Simulation summary

When Fe2Co3 (R-3m) is calculated with MVS, the calculated energy gap is 0.00 eV.
We ran GW (G0W0@r²SCAN) on HgZn6Se7 (R3m) and found that its calculated min. direct gap is 1.268 eV.
When Pt4Se7Te (P3m1) is calculated with r²SCAN+SOC (remark: doubtful: it includes the strain energy of another functional's geometry), the E_form is -0.41 eV atom⁻¹.
When In2Ti2O7 (C2/m) is calculated with BLYP, the calculated min. direct gap is 3.305 eV.